With r²SCAN+rVV10, we obtain for K3Ba2US6 in C2/m (at 600 K) a 50% thermal conductivity accumulation frequency of 34 cm-1 and a 90% thermal conductivity accumulation frequency of 184 cm-1.
Calculations on NiCu3 in Pm-3m with DFT-r2SCAN yield a single-axis rms displacement u_rms (Ni, 298 K) of 0.074 Å and a single-axis rms displacement u_rms (Cu, 298 K) of 0.074 Å.